crystal; space group; system; functional; remark; result
a-InGaZnO₄, bare surface; -; "band of the Al-C stretch of CH3 bonded to Al (mixed with the motion of the slab's own bonds; one mode per cell) at the reacting site after the step AlMe2* → AlMe* + Me* (earlier: AlMe3 monomer dissociates at its bond to Me), 1.2 nm² cell"; rev-vdW-DF2; "not checked against measurements; one small patch, and a learned potential made the glass; the product may have lower forms"; out-of-plane IR intensity per cell 3.6 km/mol
amorphous In-Ga-Zn oxide (In:Ga:Zn = 2:3:1); -; "Ga atom (bonded to 4 O; to 5 O without the defect; 2.30 Å from the defect) at an O vacancy holding two H (charge +2; as one H on metal and a hydroxyl; the missing O was bonded to 1 In, 2 Ga and 1 Zn; nearest metals Ga at 1.8 Å, Ga at 2.3 Å, In at 2.4 Å, Zn at 2.8 Å and Ga at 3.4 Å)"; r2SCAN; "such values missed their lab check; a learned potential made the glass"; "⁷¹Ga quadrupole coupling C_Q (eQV_zz/h) -15.8 MHz; quadrupolar asymmetry parameter η_Q 0.83"
gaseous PH2(NMe2); -; name: (dimethylamino)phosphine; binary-encounter-Bethe (BEB) theory on G0W0 levels//ωB97X-D3(BJ); not checked against measurements; "total EI cross section (10 eV) 0.181 Å²; total EI cross section (12 eV) 0.845 Å²; total EI cross section (15 eV) 2.13 Å²; total EI cross section (20 eV) 5.02 Å²; total EI cross section (30 eV) 9.20 Å²; total EI cross section (50 eV) 12.4 Å²"
oxygen interstitial in the subsurface region of Cu(100); -; the most weakly bound atom of an adsorbed layer of 5.1 O atoms/nm² (3 per cell), with the others left on the surface, most stable site up to 2.15 Å deep; rev-vdW-DF2; -; "ν_min(O) (lowest of 3 modes, fixed host) 220 cm^-1; vibrational wavenumber of O in the frozen host (intermediate mode of three) 357 cm^-1; highest of three vibrational eigenfrequencies with only the O atom free to move 383 cm^-1"
zinc-blende GeSi; F-43m; Na on Si's site, ordered model, neutral, 1 unpaired electron; r2SCAN; rough, as its spin state depends on the k-points; off-centre shift of sodium relative to the lattice site 0.48 Å
gas-phase dissociation Hf(NMe2)3(NSi2H6)⁺ (rearranged) → Hf(NMe2)2(NSi2H6) + NMe2⁺ (rearranged); -; -; ωB97M-V//ωB97X-D3(BJ); not checked against measurements; ΔE_diss(0 K) 2.78 eV
Ca- and Ta-codoped o-HfO₂ (Pca2₁), Ca at 6.25% and Ta at 12.5% of the cation sublattice; -; stress-free, one quasi-random Hf26Ta4Ca2O64 cell; r2SCAN; "not checked against measurements; the atoms moved further after the cell was relaxed, which leaves some stress"; "Hill average of the bulk modulus, K_H 202 GPa; G_VRH 108 GPa"
Ta vacancy in a stack of amorphous SiO2 between TaN(001) electrodes with 4.0 more O per nm²; -; in the electrode's outer plane at interface 1, at a site bonded to 5 N + 1 O, 8.0×10¹³ per cm²; PBEsol; "one site in one model; includes another atom's leaving its site; only its sign was checked against measurements"; change in the barrier to electrons at the gate electrode (positive when the effective work function goes up) -0.06 eV
Pca2₁ ZrO₂ with 6.25% Er on cation sites, compensated by vacancies on 1.56% of O sites; -; (111) film at -2% biaxial strain, one quasi-random Zr30Er2O63 cell, uniform polarization reversal with oxygen crossing the cation planes, through Pbcm; r2SCAN+rVV10; -; "average relative displacement of anions and cations on polarization reversal 0.695 Å; average dynamical charge per anion along the switching path -2.01 e"
hafnia (HfO₂); Pca2₁; N substitutional on O (NO), on the O site with 4 Hf neighbours at a mean 2.18 Å, net spin 0 μB at charge +5 and 1 μB at charge +4, in a metastable form at charge +5; HSE06; "it has rearranged away from the named sites; one charge is never the lowest (negative U); an unsure charge correction; a lower structure may be missing; such values missed their lab check"; "E_rel (q = +5, from the q = +4 geometry) 1.18 eV; Huang–Rhys factor in charge state +5, starting from the geometry of charge state +4 36; energy of the effective phonon mode at charge +5, 1D configuration coordinate for the +5/+4 transition 28 meV; E_rel (q = +4, from the q = +5 geometry) 1.44 eV; Huang–Rhys factor in charge state +4, starting from the geometry of charge state +5 41; energy of the effective phonon mode at charge +4, 1D configuration coordinate for the +5/+4 transition 31 meV"
palladium silicide (Pd₂Si); P6̄2m; Mn substitutional on Si (MnSi), the lowest of the inequivalent sites; RPBE on r2SCAN geometries; not checked against measurements; defect formation energy of dissolved Mn, chemical potentials fixed by bulk Mn and bulk Si 1.19 eV
a-Ga-Zn-O (cation ratio Ga:Zn = 1:2); -; "Ga atom (bonded to 4 O; 2.17 Å from the defect) at an O vacancy (charge +2; the missing O was bonded to 1 Ga and 2 Zn; nearest metals Zn at 1.9 Å, Ga at 2.2 Å, Zn at 2.6 Å, Ga at 3.2 Å and Ga at 3.9 Å)"; r2SCAN; "such values missed their lab check; a learned potential made the glass; includes a lasting rearrangement of the glass"; "⁷¹Ga quadrupole coupling C_Q (eQV_zz/h) 21.9 MHz; quadrupolar asymmetry parameter η_Q 0.53"
iridium oxide (IrO₂); P4₂/mnm; rutile-type structure, in shear on (010) along [001], other stresses relaxed; PBEsol; "not checked against measurements; another distortion may set in much earlier"; engineering shear strain γ at the ideal shear strength 38.5 %
In substituted for one N atom 2.4 Å below the N-terminated ε-TaN(101̄1) surface; -; -; RPBE on rescaled rev-vdW-DF2 geometries; "the same calculation in rev-vdW-DF2 missed its lab check on pure metals; metastable, as a structure with a displaced host atom lies over 1 eV lower"; N→In substitution energy, In from gaseous InH₃ minus 3/2 H₂, N to gaseous NH₃ minus 3/2 H₂ 7.51 eV
ordered Hf₀.₅Zr₀.₅O₂; Pc; S substitutional on O (SO), on the O site with 2 Hf + 1 Zr neighbours at a mean 2.11 Å, net spin 0 μB at charge +4 and 1 μB at charge +3, in a metastable form at charge +4; HISS; "it has rearranged away from the named sites; one charge is never the lowest (negative U); the host also self-traps holes; such barriers missed their lab check, and real ones can be far lower"; "E_b,p (classical, CC diagram, q = +3 before capture) 0.00 eV; hole capture barrier from Marcus theory (initial charge state +3) 0.01 eV"
near-interfacial B atom occupying one C site in a stack of SiO₂ on the polar planes of 4H-SiC; -; 6.4 Å into the 4H-SiC from interface 1, the Si face, (0001), of 4H-SiC against SiO2; HISS; "one site in one model; the same calculation in HSE06 missed its lab check"; "defect level (+1/0) above E_V of 4H-SiC 0.18 eV; defect level (0/-1) above E_V of 4H-SiC 0.84 eV"
Ti(0001) with 3.4×10¹⁴ I/cm² on its terrace; -; etch step *TiI2 + *I → TiI3(g) (the Ti is an adatom, and takes I from the terrace), 1.19 nm² cell; rev-vdW-DF2//r2SCAN+rVV10; "not checked against measurements; its electronic state is in doubt; r2SCAN+rVV10's magnetism here may be an artefact; the saddle may be that of another motion"; forward activation energy 0.44 eV
Al dopant on the Hf site at the 180° (010) domain wall in orthorhombic Pca2_1 Hf₀.₅Zr₀.₅O₂; -; with the tetragonal pattern kept and the polar layers in register, cations ordered in planes that alternate along c, at -1% biaxial strain across the polar axis, charge -1, defect at (0, 0, 0) of the non-polar parent's cell, one defect per 53 Å² of wall; r2SCAN on r2SCAN+rVV10 geometries; "not checked against measurements; the wall slides freely from some places; the wall is held partway through a step, so it depends on the defects' spacing; uncorrected for its images' field, which can attract the wall"; defect–domain-wall binding energy (positive = attractive) 0.352 eV
P-4m2 phase of InAlP₂ in which cadmium substitutes for 12.5% of the aluminum atoms (1.4×10²¹ dopants per cm³); -; ordered alloy, periodic array of neutral dopants, at the undoped r2SCAN lattice, no spin-orbit coupling; TASK on r2SCAN geometries; not checked against measurements; free-hole-to-acceptor ratio p/N_A 1
Si-terminated NiSi₂(111) with 13.0 Si per nm² preadsorbed plus adsorbed atomic H; -; 1.15 nm² cell; rev-vdW-DF2; -; nearest surface Si distance from adsorbate H 1.50 Å
polar orthorhombic (Pca21) Hf₀.₅Zr₀.₅O₂ with Ti on 12.5% of the cation sites; -; clamped to the polar phase's (001) plane at +2% biaxial strain, in its own lowest orientation, one quasi-random Hf14Zr14Ti4O64 cell; r2SCAN+rVV10; -; "mean q_B(Ti) 2.36 e; mean q_B(Hf) 2.73 e; mean q_B(Zr) 2.69 e; mean q_B(O) -1.33 e"
Langmuir–Hinshelwood step cyclo[C(CH)CHCHCHCH](a) + O(a) → cyclo[C(C)CHCHCHCH](a) + OH(a) over Rh(100); -; -; rev-vdW-DF2; this method missed its lab check; E_act vs. separately adsorbed reactants 1.08 eV
aqueous cleavage of the Si-B bond of SiH2(OH)-BH3⁻ (a cluster model of boron-doped silicon) by OH⁻ with N(CH3)4⁺; -; 3 further explicit waters, etchant at 1 mol/L, its parts already together, direct path with no adduct; ωB97M-V/SMD//B3LYP-D4; this method missed its lab check; "gas-phase electronic contribution to the activation free energy at 25 °C 47.5 kJ mol⁻¹; solvation contribution to the Gibbs free energy of activation (implicit solvent, 25 °C) 44.6 kJ mol⁻¹; ZPE contribution to ΔG‡ at 25 °C 0.6 kJ mol⁻¹; finite-temperature enthalpy correction to the Gibbs free energy barrier (without ZPVE) at 25 °C -1.5 kJ mol⁻¹; −TΔS‡ at 25 °C 50.8 kJ mol⁻¹"
a-In-Ga-O (cation ratio In:Ga = 1:5); -; "O atom (neighbours Ga at 1.96 Å (which has 4 O), Ga at 1.97 Å (4 O), In at 2.18 Å (5 O), In at 2.38 Å (6 O); 2.25 Å from the defect) at an O vacancy (charge +2; the missing O was bonded to 1 In and 2 Ga; nearest metals Ga at 2.1 Å, In at 2.3 Å, Ga at 3.1 Å, Ga at 3.5 Å and In at 3.6 Å)"; LAK on r2SCAN geometries; "such values missed their lab check; a learned potential made the glass"; "electric quadrupole coupling constant C_Q of the O-17 nucleus 3.55 MHz; quadrupolar asymmetry parameter η_Q 0.74"
amorphous In-Ga oxide (In:Ga = 3:1); -; O atom (bonded to 4 Ga at 1.88 to 2.28 Å), defect-free, quenched sample 6; r2SCAN with semicore states; "such values missed their lab check; a learned potential made the glass"; electric quadrupole coupling constant C_Q of the O-17 nucleus 1.29 MHz
bare AlN(101̄0) surface with no adsorbates; -; "band of the umbrella of CH3 bonded to N (mixed with the antisymmetric deformation of CH3 bonded to N; 7 modes per cell) at the reacting site after the step Hf(NMe2)4 → Hf(NMe2)3* + NMe2*, 0.9 nm² cell"; PBEsol; "not checked against measurements; the product may have lower forms"; out-of-plane IR intensity per cell 3.3 km/mol
h-boron nitride; -; H–Mg complex (Hᵢ–Mg_B), at the measured lattice, charge +1, C1 but nearly Cs symmetry, local vibrational mode: the only one, mainly a stretch of N-H; r2SCAN; -; "mode kinetic energy fraction on the defect H 0.93; modal KE fraction (N neighbour, 1.02 Å from defect H) 0.07; angle between the c axis and the displacement of the defect H atom 59 degrees"
tetragonal (P42/nmc) Hf₀.₅Zr₀.₅O₂ co-doped with 12.5 at.% Sc and 6.25 at.% W (cation basis); -; stress-free, one quasi-random Hf13Zr13Sc4W2O64 cell; r2SCAN+rVV10; "this method missed its lab check; the tetragonal cell is distorted, and is tetragonal only on average"; "mean static relative permittivity at constant strain 46.4; lowest principal low-frequency permittivity at constant strain, electronic plus ionic 19.7; intermediate principal static dielectric constant at constant strain 46.4; maximum principal static dielectric constant, strain-clamped 73.1"
Mg_5 on clean InP(110); -; unreacted with the surface; PBEsol; "the same calculation in r2SCAN+rVV10 missed its lab check; a larger cell may hold a lower, longer shape; the flat form isn't level"; heaped or upright form energy, taken relative to the flat-lying form 0.77 eV
supported Pd cluster (5 atoms) on clean TiO₂(110) in the rutile structure; -; lowest form found, unreacted with the surface; r2SCAN+rVV10; "this method missed its lab check; depends on the slab's thickness"; "average adatom–adatom binding energy per atom of the cluster, isolated-adatom reference (positive = attractive) 1.04 eV; detachment energy of one atom to an isolated adatom 1.78 eV; E_bind per atom, free-atom reference (positive = stable) 3.04 eV; splitting energy into 3-atom + 2-atom adsorbed clusters 2.46 eV"
F impurity at the (213̄1) twin boundary of hcp Ru; -; substituting on the most compressed Ru site, one solute atom per 0.93 nm²; r2SCAN; this method missed its lab check; solute segregation energy, referenced to a substitutional site in bulk Ru (negative values favour segregation) -0.68 eV
Langmuir–Hinshelwood step cyclo[CCH₂CH₂CHCHCH₂CH₂CH](a) + O(a) → cyclo[CCCH₂CH₂CHCHCH₂CH₂](a) + OH(a) over Ir(100); -; -; RPBE//rev-vdW-DF2; not checked against measurements; energy change of the surface reaction, each species adsorbed on its own -0.74 eV